First-principles data

1. AuFe3 (space group Pm-3n, No. 223), double counting: fixed, bands: r2scan, kelvin: 600: r2SCAN+DMFT at 600 K with a fixed double counting, paramagnetic DMFT spectral gap in the paramagnetic state 0.0 eV, maximum persistent local moment μ_loc (one Cartesian component, paramagnetic DMFT) 2.28 μB, maximum instantaneous local moment along a single axis (DMFT) 2.61 μB